First-principles data

MnP-type MoAs(1 0 1) [Pnma, no. 62]; BEEF-vdW, on RPBE's structures; O adsorption energy (BEEF-vdW) -0.57 eV; N adsorption energy (BEEF-vdW) -0.22 eV; BEEF-vdW adsorption energy difference (N minus O) 0.35 eV
MgPd$_{2}$Si(0 1 1) [Pnma, no. 62], slab: large; r2SCAN; ΔE_H* (r2SCAN) -0.20 eV; ΔE_S* (r2SCAN) -1.30 eV; E$_{ads}$(H) − E$_{ads}$(S) (r2SCAN) 1.10 eV